{"compound": "Zn4S2SeTe", "space_group": "R3m", "method": "PET-MAD-S 1.6 (machine-learned potential)", "remark": "without LO-TO splitting", "highest-frequency Γ mode without LO–TO splitting [cm^-1]": 329}